First-principles data

* hydroxylated α-Al₂O₃(0001) slab bearing 15.3 bridging OH per square nanometer of surface, band of the antisymmetric C-H stretch of CH3 bonded to N (the higher in wavenumber of 2 such; 2 modes per cell) at the reacting site after the step O-H* + SiMe2(NMe2)2 → O-SiMe2(NMe2)* + HNMe2, computational cell 1.4 nm² in area: DFT (PBEsol) (remark: not checked against measurements; the product may have lower forms) infrared intensity per cell for polarization perpendicular to the surface 0.3 km/mol
* gaseous LaHEt2⁺, doublet, rearranged, cation of: diethylhydridolanthanum: ωB97X-D3(BJ) ZPE 3.523 eV
* Sn-site In in free-standing SnO single layer: hybrid DFT (HSE06) (remark: such sites, shapes and spins missed their lab check) total spin moment, charge state -1 0.0 μ_B, shortest In–O bond length, charge state -1 2.41 Å, Bader charge of the In atom in charge state -1 0.74 e, total spin moment, charge state -2 1 μ_B, shortest In–O bond length, charge state -2 2.37 Å, Bader charge of the In atom in charge state -2 0.73 e
* nitrogen adatom on a clean cobalt (0001) surface, surface coverage 1.19 /nm²: vdW-DF2 (remark: the same calculation in r2SCAN+rVV10 missed its lab check) adsorption energy (negative if bound) -4.94 eV, E(adsorbate/surface) − E(surface) − ½E(N₂) 0.18 eV
* Ru(PF₃)₂ + H⁻ channel of DEA to gaseous RuH(PF₃)₂: PBE0-D3(BJ)//ωB97X-D3(BJ) (remark: not checked against measurements; a ground state's spin is unsure) thermochemical threshold Eth(0 K) 2.13 eV
* TiO₂ glass, one H2 molecule: rev-vdW-DF2 on r2SCAN+rVV10 geometries (remark: not checked against measurements; a learned potential made the glass; for the intact gas, which may also react with the glass; in some cells a lower path may be missing) permeation energy barrier ΔE_perm (top of the easiest pathway through the glass, with the free gas as zero), median value for 5 cells 1.49 eV, median of ETS − E_min for diffusion over 5 cells (TS: highest point of the easiest path through the glass, min: lowest-energy site) 1.28 eV
* aluminum nitride [#186], ordered alloy with scandium at a site fraction x = 1/8 on the aluminum sublattice, wurtzite, charge-neutral Al₇ScN₈ supercell, space group P3m1, uniaxial tension along [0001], other stress components relaxed: HSE06 on r2SCAN geometries (remark: not checked against measurements; earlier instabilities weren't tested) tensile σ_ideal (estimated at r2SCAN ε_peak) 36.2 GPa
* 1H-WS₂ monolayer, free-standing, with two side-by-side S vacancies in the upper S plane and one Ag atom: HSE06+rVV10 on r2SCAN+rVV10 geometries (remark: the same calculation in r2SCAN+rVV10 missed its lab check) binding energy at the most stable site, relative to the free atom (positive = bound) 2.43 eV, saddle-point energy for passing through, measured from the free-atom limit 3.74 eV, ΔE_min (ref. adatom on pristine sheet) -1.86 eV, transition-state energy for passing through the sheet, relative to an adatom on the pristine sheet 4.30 eV
* N at the Σ11 (332)[11̄0] STGB in bcc Mo, area per solute atom of 0.93 nm²: RPBE (remark: only its sign in r2SCAN was checked against measurements) solute-induced change in the work of separation per solute atom in the Rice-Wang model, solute staying where cleavage leaves it (negative = embrittling) -0.06 eV
* bixbyite In2O3 [Ia-3], Ru on In's site, charge +2, spin 3/2, on the In site with 6 O at a mean 2.18 Å, about S6 symmetry, nucleus: In with 6 O at 2.10 to 2.33 Å, 3.36 Å from the atom with the most spin, mean of 6 alike: hybrid DFT (HSE06) (remark: the isotropic part lacks core polarization) principal ¹¹⁵In hyperfine coupling constant of smallest magnitude 25.1 MHz, intermediate-magnitude principal value of the ¹¹⁵In hyperfine tensor 25.9 MHz, ¹¹⁵In HFC tensor principal value of greatest magnitude 33.3 MHz
* hexagonal tungsten carbide [#187], vacancy-mediated manganese diffusion, replacing tungsten, with a tungsten-site vacancy as its partner: optB86b-vdW on r2SCAN geometries (remark: the same calculation in r2SCAN missed its lab check) extrinsic diffusion activation energy (fixed vacancy concentration) 3.73 eV
* 3C-SiC [F-43m], Pd on C's site: r2SCAN with HSE06 band edges zero-phonon line energy E_ZPL for capture of a hole by the defect with charge +1 1.75 eV, Franck-Condon shift dFC for capture of a hole by a center of charge +1 0.59 eV, mean energy of the phonons coupled to hole capture by a centre of charge +1 57 meV, classical hole capture barrier from the configuration coordinate diagram (initial charge +1) 0.58 eV, emission linewidth at 300 K for hole capture by the +1 charge state 0.48 eV